Within HSE06, Mn₂CoAl₂B₂ [#65] is found to have a mean density of states in a window of roughly ±0.4 eV centred on EF of 0.211 states/eV per atom, a near-EF spin polarization of 14.15 % and a highest spin magnetic moment among all atomic sites of 0.913 μ_B.
Sn_Zn (site 3 of 5) in Zn₁₅In [#187] (1 out of 45) was studied in PBEsol, where its mean density of states in a window of roughly ±0.4 eV centred on EF equals 0.240 states/eV per atom.
Within PBEsol, Ag₃In [#194] (remark: doubtful) is found to have a mean density of states in a window of roughly ±0.4 eV centred on EF of 0.310 states/eV per atom.
Sr_Ca in CaIrInGa₂Al [#51] (1 out of 4) was studied in HISS, where its mean density of states in a window of roughly ±0.4 eV centred on EF equals 0.216 states/eV per atom.
Within HSE06, Ba₂FeTaO₆ [#123] (remark: not the ground state) is found to have a mean density of states in a window of roughly ±0.4 eV centred on EF of 0.002 states/eV per atom and a highest spin magnetic moment among all atomic sites of 4.180 μ_B.
Within revTPSS, Fe_W (6-fold site) in NbWS₃Te [#25] (25% Fe doping) is found to have a mean density of states in a window of roughly ±0.4 eV centred on EF of 0.410 states/eV per atom.
Asᵢ⁰ in La₂Pd₄GeAs₃ [#115] (30-atom supercell) was studied in rev-vdW-DF2, where its mean density of states in a window of roughly ±0.4 eV centred on EF equals 0.399 states/eV per atom.
ordered Hf₀.₅Zr₁.₅TaN₃ [#8] was studied in HSEsol, where its mean density of states in a window of roughly ±0.4 eV centred on EF equals 0.275 states/eV per atom.